Zn₈CS₇ (P3m1), mid pair
functional: r²SCAN
remark: doubtful
interaction energy of the pair (negative for attraction): 0.166 eV

Al₂In₄P₃As₃ (R3)
functional: MS0
mean electron effective mass: 0.09 m_e

Cu₉Ag (P4/mmm), (110) facet, 3.7 Å thick film
functional: r²SCAN
remark: doubtful
density of states within about 0.2 eV of the Fermi level: 0.222 states/eV per atom

CdNaCsO₂ (C2/c)
functional: GW (G0W0 from r²SCAN)
computed band gap: 3.0 eV

ZnAg₂La (R3̄m), (112̄0) facet, 9.1 Å thick film
functional: optPBE-vdW
density of states within about 0.2 eV of the Fermi level: 0.806 states/eV per atom

RbKAuSb (P21/m), Cs substituting for Rb, 1 in 8
functional: r²SCAN
substitution energy: 0.0 eV

IrNi (Pmmn)
functional: GGA-PBEsol
density of states within about 0.4 eV of the Fermi level: 1.436 states/eV per atom

Pd₂MgSr (R3̄m), (112̄0) facet, 9.0 Å thick film
functional: HSE03
remark: doubtful: it includes the strain energy of another functional's geometry
surface energy: 0.8 J/m2

ZrGe2Si3N8 (Cc), neutral Ge interstitial, 28-atom cell, from the pure elements
functional: DFT-LDA
remark: doubtful: it includes the strain energy of another functional's geometry
formation energy: 2.8 eV

VNbO₅ (Pnma), H_O defect (site 3 of 4), on 1 of 20 sublattice sites
functional: r²SCAN
substitution energy: 4.1 eV

Nb₅Ta₃ (P4/mmm)
functional: GGA-PBEsol
lowest optical phonon at the zone centre (negative if imaginary): 27.72 cm⁻¹

Ru₂LaSb₂ (P4/nmm), v_La⁰ defect, 30-atom host supercell
functional: GGA-PBEsol
density of states within about 0.4 eV of the Fermi level: 0.653 states/eV per atom

NbAu2Zn3 (P4/mmm)
functional: WC
density of states within about 0.2 eV of the Fermi level: 0.407 states/eV per atom

TiZr₂HfO₈ (C2/m), Hf_Zr⁰ defect, 36-atom host supercell
functional: HSE
computed widest gap near the Fermi level: 4.161 eV
computed gap between filled and empty levels: 4.161 eV

Pd2CoNi3Sn8 (P1)
functional: N12
density of states within about 0.4 eV of the Fermi level: 0.482 states/eV per atom

PdTa (P4/mmm), (110) facet, 7.9 Å thick film
functional: r²SCAN
density of states within about 0.2 eV of the Fermi level: 1.109 states/eV per atom